DFT results

AgCuCdSiTe₄ (I-4)
functional: r2SCAN+rVV10
bulk modulus: 52 GPa

Ni₂Ga₃ (P-3m1)
functional: r2SCAN meta-GGA
bulk modulus: 144 GPa

Tl₂MgSiSe₄ (I-42m)
functional: r2SCAN+rVV10
bulk modulus: 33 GPa

Ag₃Al (Pmmn)
functional: r2SCAN meta-GGA
bulk modulus: 109 GPa

MgZnSnO₄ (P4₁22)
functional: r2SCAN meta-GGA
bulk modulus: 156 GPa

NaTl-type LiCd (Fd-3m)
functional: r2SCAN meta-GGA
bulk modulus: 39 GPa

Cd₈Zn₃IrTe₁₂ (P1)
functional: r2SCAN+rVV10
bulk modulus: 47 GPa

magnesia
functional: r2SCAN+rVV10
bulk modulus: 170 GPa
experiment: bulk modulus 163 GPa (300 K, adiabatic)